Calculated properties

A neutral beryllium-site vacancy in wurtzite-derived BeSiN2 (Be-rich) was studied in r²SCAN, where its defect formation energy equals 7.35 eV.